Simulation summary

Q: What does DFT (PBEsol) give for CsKLi2Te2 [P-3m1]?
A: The electron effective mass is 0.25 m_0.

Task: estimate the r2SCAN meta-GGA result for In3Sc2Se6Y [C2/m] (remark: doubtful).
Answer: electron effective mass 0.78 m_0

Task: estimate the r2SCAN meta-GGA result for BaSnTeO6 [P-6c2].
Answer: electron effective mass 0.47 m_0

Task: estimate the DFT (PBEsol) result for AsKNa2O4 [I-42m].
Answer: electron effective mass 0.45 m_0